Computed values

DFT-HSE06 gives BiTe4Tl5(110) surface (space group C2/m, No. 12) (d_slab = 8.8 Å) a calculated band gap of 1.46 eV.

vdW-DF-cx gives the (0001) surface of ScIr2Ga4 (space group R-3m) (20.7 Å film) a calculated band gap of 0.00 eV.

HSE12s gives SiTi(010) surface (space group Cmcm, No. 63) (d_slab = 14.0 Å) a calculated band gap of 0.00 eV. Experimentally, bulk SiTi (Pnma) has a band gap of 0 eV (metallic, no gap).

DFT (LDA) gives a thin (0001)-oriented layer of La2Pt6Zn (slab thickness of about 12 Å, indexed in the ordered cell, Pt atoms nearest the surface replaced with Ir) a calculated band gap of 0.00 eV.

optB86b-vdW predicts that CNbTa (space group P3m1, No. 156) has a calculated band gap of 0.00 eV.

DFT-HSE06 predicts that a thin (010)-oriented layer of CNb2 (roughly 8 angstroms thick) has a calculated band gap of 0.00 eV.

DFT-HSE06 predicts that Au2CaGa2Sr(11-20) surface (space group P-3m1, No. 164) (d_slab = 9.1 Å) has a calculated band gap of 0.00 eV.

DD-PBE0 predicts that KRhSe2 (space group C2/m, No. 12) has a calculated band gap of 1.43 eV.

HISS gives the (010) surface of MgCdSSe (space group Pmc21) (14.4 Å film) a calculated band gap of 3.16 eV.

rVV10 predicts that a two-dimensional crystal of Pt3S2Se8Ta2 (space group C2/m, No. 12) (2-layer) has a calculated band gap of 0.00 eV.

DFT-HSE06 gives the (11-20) surface of Pd2AsTe (space group P-6m2) (9.9 Å film) a calculated band gap of 0.00 eV.

DFT-HSE06 gives rock-salt ZnO (space group Fm-3m) a calculated band gap of 2.67 eV. Experimentally, ZnO (P63mc) has a band gap of 3.2 eV (bulk).

HISS predicts that AuLaPd2(001) surface (space group Pmma, No. 51) (d_slab = 20.5 Å) has a calculated band gap of 0.00 eV.

DFT-HSE06 gives Cl4K2O2Os(101) surface (space group I4/mmm, No. 139) (d_slab = 5.4 Å) (remark: doubtful: the cells may differ in a second way, such as a distortion that only some of them made, so their differences needn't come from the stated change) a calculated band gap of 3.38 eV.

mBEEF predicts that a sheet of HfZr2TiS8 (space group P2) (2 layers) has a calculated band gap of 1.18 eV.

mBEEF gives KMg3CdP3 (space group Pmm2) a calculated band gap of 1.73 eV.